Computed values

Calculations on TaWC₂ [R3̄m] with r²SCAN+rVV10 yield a formation energy of -0.2 eV/atom.
With r²SCAN+rVV10, we obtain for CsMnPdF₆ [P4₁] a net magnetic moment of 0.2 μB/atom.
Calculations on MnAgAs [P6₃mc] with DFT-r2SCAN yield a largest atomic moment of 4.08 μB, a magnetisation of 0.00 T and a lead of parallel spins over the best other order of -144 meV per magnetic atom.
Calculations on Ti7Pt2B10 [Cmmm] with DFT-PBE yield a volume of 10 Å³/atom.
With DFT-r2SCAN, we obtain for K₆Cu₂O₅ [C2/m] (remark: the magnetic order is undecided) a net magnetic moment of 0.0 μB/atom.
With DFT-r2SCAN, we obtain for NaAcF4 [P3] a shear modulus of 27 GPa and a Young's modulus of 70 GPa.
Calculations on KNbSe₃ [Cmc2₁] with DFT-HSE06 yield a formation energy of -1.0 eV/atom.
Calculations on Cs₂HfSe₃ [Cmcm] with DFT-PBE yield a volume of 39 Å³/atom.